Simulation summary

| Formula | Symmetry | System | Theory | Remark | Result |
|---|---|---|---|---|---|
| Sr$_{3}$CuPtO$_{6}$ | C2/c | antimony substitutional on platinum, 1 in 4 | vdW-DF2 | not the ground state | net spin moment of the cell 3 μB; largest spin moment on one atom 0.490 μB |
| K2Te3 | Pnma | Bi substituting for Te (6-fold site), 1 in 24 | r2SCAN+D3(BJ) | - | net spin moment of the cell 1 μB; largest spin moment on one atom 0.330 μB |
| ScAgH$_{4}$Cr$_{2}$O$_{10}$ | P$\bar{1}$ | neutral vacant oxygen site (site 3 of 5), 36-atom cell | DFT-PBEsol | - | net spin moment of the cell 2 μB |
| rutile MgF2 | P42/mnm | Ag substituting for Mg, 1 in 8 | TASK | - | net spin moment of the cell 0.998 μB; largest spin moment on one atom 0.659 μB |
| CaWO4 | C2/c | Hf substituting for Ca, 1 in 4 | MGGAC | doubtful: the moment doesn't fit the electron count, so bands are partly filled on this k-mesh | net spin moment of the cell 1.108 μB; largest spin moment on one atom 0.768 μB |
| RaB$_{2}$PbO$_{6}$ | R$\bar{3}$ | neutral vacant boron site, 30-atom cell | DFT-r2SCAN | - | net spin moment of the cell 3 μB; largest spin moment on one atom 0.976 μB |
| FrInO2 | I-42d | neutral In vacancy, 32-atom cell | DFT-PBEsol | - | net spin moment of the cell 3 μB; largest spin moment on one atom 0.562 μB |
| MgCdZn6Se8 | P-4m2 | neutral Zn vacancy (site 1 of 2), 32-atom cell | DFT-PBEsol | doubtful: the moment doesn't fit the electron count, so bands are partly filled on this k-mesh | net spin moment of the cell 0.883 μB; largest spin moment on one atom 0.102 μB |
| monoclinic zirconium(IV) oxide | P2$_{1}$/c | lutetium substitutional on zirconium, 6.25% Lu | r2SCAN+D3(BJ)-ATM | - | net spin moment of the cell 1 μB; largest spin moment on one atom 0.114 μB |
| KH$_{2}$CoPO$_{5}$ | Pmn2$_{1}$ | neutral phosphorus-on-cobalt antisite defect, 40-atom cell | DFT-PBEsol | - | net spin moment of the cell 8 μB; largest spin moment on one atom 2.315 μB |
| pyrite-type SiN$_{2}$ | - | nickel substitutional on nitrogen, 1 in 32 | N12 | - | net spin moment of the cell 1 μB; largest spin moment on one atom 0.426 μB |
| Rb$_{3}$NiO$_{2}$ | P4$_{2}$/mnm | rhodium substitutional on nickel, 1 in 4 | r2SCAN+rVV10 | - | net spin moment of the cell 5 μB; largest spin moment on one atom 1.168 μB |
| B3 beryllium selenide | - | chromium substitutional on beryllium, 1 in 27 | RS-DDH | - | net spin moment of the cell 4 μB; largest spin moment on one atom 3.561 μB |
| Sr2CoReO6 | P21/c | neutral Co-on-Sr antisite, 40-atom cell | DFT-PBEsol | not the ground state | net spin moment of the cell 11 μB; largest spin moment on one atom 2.312 μB |
| Mg2MnI6 | - | neutral Mn vacancy in a sheet, 36-atom cell | optPBE-vdW | - | net spin moment of the cell 13 μB; largest spin moment on one atom 4.117 μB |
| W3MoS7Se | Pm | neutral W-on-S antisite (site 5 of 7), 24-atom cell | mBEEF | - | net spin moment of the cell 2.001 μB; largest spin moment on one atom 1.275 μB |
| InGa$_{2}$AlP$_{4}$ | Amm2 | neutral phosphorus-on-gallium antisite defect (site 1 of 2), 32-atom cell | EV93 | doubtful | net spin moment of the cell 0.222 μB; largest spin moment on one atom 0.052 μB |
| cubic perovskite barium zirconium oxide | - | chromium substitutional on zirconium, 12.5% Cr | DFT-PBEsol | - | net spin moment of the cell 2 μB; largest spin moment on one atom 1.746 μB |
| MgZnSiO$_{4}$ | C2/m | neutral vacant silicon site, 28-atom cell | DFT-r2SCAN | - | net spin moment of the cell 4 μB; largest spin moment on one atom 0.833 μB |
| MnGa$_{2}$S$_{3}$Te | P1 | neutral gallium-on-tellurium antisite defect, 35-atom cell | DFT-r2SCAN | - | net spin moment of the cell 24 μB; largest spin moment on one atom 4.371 μB |
| C40 chromium disilicide | P6$_{2}$22 | chlorine substitutional on silicon, 1 in 18 | BEEF-vdW | - | net spin moment of the cell 0.985 μB; largest spin moment on one atom 0.635 μB |
| Y$_{2}$ScInN$_{4}$ | Pmm2 | neutral vacant yttrium site (site 2 of 2), 32-atom cell | r2SCAN+D3(BJ)-ATM | doubtful: the moment doesn't fit the electron count, so bands are partly filled on this k-mesh | net spin moment of the cell 2.165 μB; largest spin moment on one atom 0.376 μB |
| potassium monoferrite | I$\bar{4}$2d | lead substitutional on iron, 1 in 8 | r2SCAN+rVV10 | - | net spin moment of the cell 4 μB; largest spin moment on one atom 3.656 μB |
| In$_{4}$Ga$_{3}$N$_{7}$ | R3m | neutral vacant nitrogen site (site 5 of 7), 42-atom cell | r2SCAN+rVV10 | doubtful: the moment doesn't fit the electron count, so bands are partly filled on this k-mesh | net spin moment of the cell 0.769 μB; largest spin moment on one atom 0.050 μB |
| Mg3HgS4 | Pmn21 | Ag substituting for Mg (site 2 of 2), 1 in 12 | DFT (LDA) | - | net spin moment of the cell 1 μB; largest spin moment on one atom 0.193 μB |
| NaBe4As3 | P4/mmm | neutral H interstitial, 64-atom cell | r2SCAN+D3(BJ) | - | net spin moment of the cell 1 μB |
| Ga$_{10}$Al$_{6}$PSe$_{13}$S$_{2}$ | P3m1 | far pair | r2SCAN+D3(BJ) | doubtful: the run may have ended in a false, metastable or unconverged electronic or spin state | net spin moment of the cell 0.444 μB; largest spin moment on one atom 0.086 μB |
| In$_{3}$Se$_{4}$ | R$\bar{3}$m | nickel substitutional on indium (3-fold site), 1 in 12 | DFT-r2SCAN | doubtful | net spin moment of the cell 1.748 μB |
| tetragonal strontium hafnium oxide | - | silver substitutional on hafnium, 1 in 6 | DFT-r2SCAN | doubtful: the moment doesn't fit the electron count, so bands are partly filled on this k-mesh | net spin moment of the cell 0.876 μB; largest spin moment on one atom 0.305 μB |
| In$_{3}$AlAs$_{4}$ | Cm | titanium substitutional on aluminum (site 2 of 2), 1 in 6 | BEEF-vdW | doubtful: the moment doesn't fit the electron count, so bands are partly filled on this k-mesh | net spin moment of the cell 0.779 μB; largest spin moment on one atom 0.705 μB |
| Cs2AuBr7 | I4/mmm | neutral Br vacancy (next to 1 Br), 30-atom cell | DFT-r2SCAN | - | net spin moment of the cell 1 μB; largest spin moment on one atom 0.330 μB |
| chalcopyrite CuBS$_{2}$ | - | titanium substitutional on copper, 25% Ti | DFT-r2SCAN | - | net spin moment of the cell 2.932 μB; largest spin moment on one atom 1.622 μB |